Calculated properties

Within r2SCAN meta-GGA, the [1-10] symmetric tilt boundary Σ11(113) in BCC tungsten (remark: not checked against measurements) is found to have a work of separation of the interface of 5.39 J/m².
Within ωB97M-V/C-PCM//B3LYP-D4, the aqueous cleavage of the Ge-Ge bond of GeH2(GeH3)-GeH3 (a cluster model of germanium) by HF with acetic acid (microsolvated by 3 additional H2O, c(preassociated etchant) = 1 mol/L, direct path without an adduct) (remark: this method missed its lab check; ωB97M-V's barriers for Ge and SiGe are far above those from measured etch rates) is found to have a Gibbs free energy barrier at 25 °C (largest rise from the reactants or any preceding minimum) of 171.3 kJ/mol and a log₁₀(k_TST/s⁻¹) per bond (25 °C, [preassociated etchant] = 1 M) of -17.2.
Within r2SCAN meta-GGA, a Zn atom (bonded to 5 O at 1.92 to 2.49 Å) in amorphous InGaZnO4 (pristine structure from quench run 3) (remark: such values missed their lab check; a learned potential made the glass) is found to have a nuclear quadrupole coupling constant C_Q of ⁶⁷Zn of -14.0 MHz and a quadrupole asymmetry parameter η of 0.85.
gaseous MoHCl⁻ (sextet, anion of: chlorohydridomolybdenum) was studied in ωB97X-D3(BJ), where its harmonic wavenumber of normal mode 1 of 4 in order of increasing frequency equals 236 cm^-1, its harmonic wavenumber of normal mode 2 of 4 in order of increasing frequency equals 240 cm^-1, its harmonic wavenumber of normal mode 3 of 4 in order of increasing frequency equals 274 cm^-1 and its harmonic wavenumber of normal mode 4 of 4 in order of increasing frequency equals 1474 cm^-1.
Within transition-state theory on r2SCAN+rVV10, the reaction HfCl4 → HfCl3* + Cl* at a full inhibitor layer of 3-hexyne (bound by hexyne → C6H9* + ½ H2; 3.4 per nm²), less one molecule per cell, on clean (0001) facet of Co (10 Pa gas pressure, 1.47 nm² cell) (remark: not checked against measurements; from a constrained structure, not a true saddle; the top may be a constrained point on the way into the layer; with estimated vibrations) is found to have an Arrhenius Ea of the reaction from the adsorbed state at 250 °C of 0.08 eV, a lg(A/s⁻¹) for the forward reaction of the adsorbed reactant, T = 250 °C of 13.6, a log10 of the forward rate constant from the adsorbed state (s⁻¹) at 250 °C of 12.8, a log10 of the rate constant of the reverse reaction in s⁻¹ at 250 °C of 10.5 and a log10(r_fwd / s⁻¹) per site at 250 °C, reverse reaction neglected of 4.1.
Within r2SCAN meta-GGA, a Sn_Ag center in metallic silver (Fm-3m) is found to have an Ω_rel (supercell size: 216 sites) of 6.4 Å³, a shortest defect–Ag distance of 2.94 Å and a Bader net charge of the tin atom forming the defect of 0.30 e.
the elementary step SiH3F* + * → SiH3* + F* on NbSi2(10-12) with Si termination was studied in harmonic transition-state theory on r2SCAN+rVV10//rev-vdW-DF2 (remark: the same calculation in rev-vdW-DF2 missed its lab check on barriers), where its base-10 logarithm of the forward reaction rate constant in s⁻¹ at 200 °C equals 6.5, its base-10 logarithm of the forward reaction rate constant in s⁻¹ at 300 °C equals 7.6, its base-10 logarithm of the forward reaction rate constant in s⁻¹ at 400 °C equals 8.3, its log10 of the site-normalized backward rate constant in s⁻¹ at unit coverages, 300 °C equals 6.2 and its common logarithm of the reaction probability per molecule striking the surface from the gas at 300 °C equals -0.2.
Within ωB97M-V//PBE0-D3(BJ), the gas-phase reaction cyclo[C(CH3)CH2CH2CHCHCH] → cyclo[C(CH3)CHCH2CHCHCH] + H (remark: not checked against measurements) is found to have an enthalpy change for the reaction at 298 K of 317.5 kJ/mol.
α-titanium carbosilicide ((10-10) single crystal, in-plane transport perpendicular to [-12-10], fully diffuse surface scattering (p = 0)) was studied in r2SCAN + a Boltzmann size-effect model (remark: not checked against measurements; its bulk resistivity comes from a calculation that missed its lab check), where its resistivity at 295 K for a film thickness of 5 nm equals 33.4 μΩ cm, its resistivity at 295 K for a film thickness of 10 nm equals 28.9 μΩ cm and its resistivity at 295 K for a film thickness of 20 nm equals 26.3 μΩ cm.
Within harmonic transition-state theory on optB88-vdW//rev-vdW-DF2, the reaction Mo(CH2CHCH2)Cp(CO)* → Mo(CH2CHCH2)(Cp)* + CO* on Mo(111) (remark: the same calculation in rev-vdW-DF2 missed its lab check on barriers) is found to have a base-10 logarithm of the forward reaction rate constant in s⁻¹ at 200 °C of 12.8, a base-10 logarithm of the forward reaction rate constant in s⁻¹ at 300 °C of 12.8 and a base-10 logarithm of the forward reaction rate constant in s⁻¹ at 400 °C of 12.8.
Within RPBE on r2SCAN geometries, Na impurity in copper (Fm-3m) (remark: the same calculation in r2SCAN missed its lab check on differences between solutes) is found to have an equilibrium vacancy-mechanism diffusion activation energy Q, measured from its lowest-energy site of 1.31 eV.
An O atom (bonded to 2 In, 1 Ga and 1 Zn; 3.05 Å from the defect) at an O vacancy holding two H (charge 0; as two H on metals; the missing O was bonded to 3 In and 1 Ga; nearest metals Ga at 1.9 Å, In at 2.3 Å, In at 2.6 Å, In at 2.6 Å and Ga at 3.3 Å) in amorphous In-Ga-Zn oxide (In:Ga:Zn = 2:1:2) was studied in r2SCAN meta-GGA (remark: such values missed their lab check; a learned potential made the glass), where its NQCC C_Q for ¹⁷O equals -2.88 MHz and its quadrupole asymmetry parameter η equals 0.35.
Within ωB97M-V//ωB97X-D3(BJ), gaseous ZrCl2I (name: dichloroiodozirconium) (remark: not checked against measurements; a ground state's spin is unsure) is found to have an EA_ad of 1.60 eV.
the surface reaction Ir(CH2CHCH2)(CO)3* + H* ⟶ Ir(CO)3* + CH3CHCH2* on the Ir(111) slab was studied in rev-vdW-DF2 (remark: this method missed its lab check; a bond is so stretched that an adsorbate may be little more than its pieces; a ligand is bound by another atom than usual; the saddle is only one stage's, and another may be higher; a lower path, on which other bonds change too, may exist; the barrier may be far too high, as the path may not begin at the reactant's lowest pose; DFT didn't follow the whole path), where its activation barrier from reactants adsorbed at infinite separation equals 1.84 eV.
Within transition-state theory on HSE06-D3(BJ)//r2SCAN+rVV10, trimethoxy(phenyl)silane adsorbed on OH-terminated amorphous SiO2 (4.1 OH nm⁻²) (10 Pa gas pressure, 1.45 nm² cell) (remark: not checked against measurements; one patch of a glass that a learned potential made; the slab has a lower form) is found to have a log10 of the equilibrium fractional coverage by the intact molecule at 250 °C, ignoring reactions of -1.2.
An In atom (neighbours O at 2.07, 2.10, 2.10, 2.14 and 2.43 Å; nearest metal Ga at 3.38 Å; 2.8 Å from the defect) at interstitial H (charge +1; as a hydroxyl; nearest metals In at 2.5 Å, In at 2.8 Å, In at 2.9 Å, In at 3.1 Å and In at 3.1 Å) in amorphous In-Ga-Zn-O (In:Ga:Zn = 3:1:1) was studied in r2SCAN meta-GGA (remark: such values missed their lab check, which had only other elements; a learned potential made the glass), where its ¹¹⁵In NQCC (C_Q) equals 176 MHz and its quadrupole asymmetry parameter η equals 0.70.
a pair of neutral Mn and Ga atoms in vacuum (spin treatment: unrestricted, state: lowest found) was studied in scalar-relativistic Hartree-Fock (remark: unlike r2SCAN's), where its net unpaired electron count at an internuclear distance of 0.4 Å equals 2, its net unpaired electron count at an internuclear distance of 0.7 Å equals 2, its net unpaired electron count at an internuclear distance of 0.8 Å equals 2, its net unpaired electron count at an internuclear distance of 0.9 Å equals 2, its net unpaired electron count at an internuclear distance of 1.2 Å equals 4 and its net unpaired electron count at an internuclear distance of 2 Å equals 8.
Within HSE06 on r2SCAN geometries, an O atom (bonded to 2 In and 1 Ga; 3.02 Å from the defect) at interstitial H (charge -1; as a hydroxyl; nearest metals In at 2.6 Å, In at 2.6 Å, In at 2.8 Å, In at 2.9 Å and In at 3.0 Å) in amorphous In-Ga-Zn oxide (In:Ga:Zn = 10:1:1) (remark: such values missed their lab check; a learned potential made the glass; it may ionize in a larger cell; metals trap two of the electrons, and in HSE06 such forms are almost never as stable as charge +1; includes a lasting rearrangement of the glass) is found to have a NQCC C_Q for ¹⁷O of 3.81 MHz.
Within PBE0-D3(BJ)//ωB97X-D3(BJ), the gas-phase dissociative ionization e⁻ + Ir(OAc)2 → Ir(OAc) + OAc⁺ (rearranged) + 2 e⁻ (remark: not checked against measurements; a ground state's spin is unsure) is found to have a thermochemical threshold at 0 K of 12.84 eV.
Within optB88-vdW//rev-vdW-DF2, the reaction H2O* + O* → 2 OH* on Si-terminated tetragonal MoSi2(112) (remark: not checked against measurements) is found to have a ΔE_rxn (species adsorbed separately) of -1.36 eV.
Within r2SCAN ΔSCF on r2SCAN+rVV10 geometries, a Si atom (bonded to 2 H and 2 I) of intact adsorbed SiH2I2 on bare, unpassivated (110) RuAl (adsorbed at a surface density of 1.00 × 10¹⁴ per cm²) (remark: not checked against measurements; at best metastable, as a reacted form is lower) is found to have a Si 2p3/2 core-electron binding energy shift (ΔCEBE) from Si attached to 2 H and 2 I in an isolated SiH2I2 molecule after adding the work function of the surface without adsorbate of -2.13 eV, a Si 2p3/2 core-level shift excluding final-state screening (vs. Si coordinated to 2 H and 2 I in SiH2I2 gas, adsorbate-free substrate work function added) of 0.73 eV and a final-state (screening) part of the Si 2p3/2 shift (relative to Si bonded to 2 H and 2 I in gaseous SiH2I2, after adding the adsorbate-free surface's work function) of -2.86 eV.
Interstitial H in 4H-SiC (P63mc) (in the lowest form on its migration path) was studied in DFT (PBEsol) (remark: a rival form or path lies close; not checked against measurements), where its lowest principal elastic dipole moment at charge -1 and EF = Ev (positive sign: defect expands the lattice) equals 1.8 eV, its middle principal elastic dipole moment at charge -1, Fermi level at VBM (sign convention: positive expands the crystal) equals 1.8 eV and its P_max(q = -1, EF = E_VBM), largest eigenvalue of the elastic dipole tensor (positive = expansion) equals 6.9 eV.
vacancy-compensated La-doped Pca2₁ Hf0.5Zr0.5O2, La on 6.25% of cation sites and vacancies on 1.56% of O sites (film orientation (111), -1% biaxial strain, Hf15Zr15La2O63 simulation cell, one quasi-random structure) was studied in DFT (PBEsol) (remark: not checked against measurements), where its average clamped static dielectric constant equals 24.6, its static relative permittivity εr along the film normal at constant strain equals 25.6, its average high-frequency dielectric constant ε∞ equals 5.29, its static dielectric constant along the long a axis at fixed strain equals 21.9, its κ along b (static, fixed strain) equals 25.9 and its static dielectric constant along the polar c axis at fixed strain equals 25.9.
the gas-phase reaction Al(iBu)3 → Al(iBu)2 + iBu was studied in a collision-limit estimate on ωB97M(2)//PBE0-D3(BJ) (remark: not checked against measurements), where its log10 of an upper bound on the high-pressure rate constant in s⁻¹ at 200 °C equals -15.9, its log10 of an upper bound on the high-pressure rate constant in s⁻¹ at 300 °C equals -9.3 and its log10 of an upper bound on the high-pressure rate constant in s⁻¹ at 400 °C equals -4.7.